First-principles data

At the HSE06 hybrid DFT level, CuIrO2 [R-3m] (temperature: 300) shows a largest eigenvalue of the κ_l tensor at 300 K (HSE06 + BTE) of 118.48 W/(m·K), a direction-averaged LTC in the isotopically pure limit at 300 K (phonon BTE at the HSE06 level) of 109.70 W/(m·K), a four-phonon scattering fraction for heat-carrying phonons at 300 K (BTE, HSE06) of 12.0 %, a Λ at κ_cum/κ_L = 0.5 (HSE06 phonon BTE, 300 K) of 199.2 nm, a BTE-calculated a-axis lattice thermal conductivity κ_L at T = 300 K at the HSE06 level of 118.48 W/(m·K) and a κ_L along b at 300 K (BTE, HSE06) of 118.48 W/(m·K).

According to r2SCAN meta-GGA, the (21-31) face of rhombohedral Lu6MoO12 has a surface energy per unit area of 1.03 J/m^2.

According to vdW-DF3-opt2, LiNd2Te8Se2 [P-4m2] has a volumetric mass density of 6.41 g/cm³, a decomposition energy ΔE_d (compound minus competing phases) of 46 meV atom⁻¹ and an electronic density of states at the Fermi level N(E_F) of 0.33 per eV per atom.

At the r2SCAN meta-GGA level, K2Li2Ba4Ag4Po3Te9 [Pmm2] (wavelength: 633, thickness: 10) shows an a* (CIE 1976 L*a*b*) of 34, a b* component in CIE L*a*b* color space of -3, a chroma C* of 34, a planar-surface α_s of 52 %, a daylight transmittance at a film thickness of 10 nm of 88 % and a spectral bandwidth of optical hyperbolicity of 1.71 eV.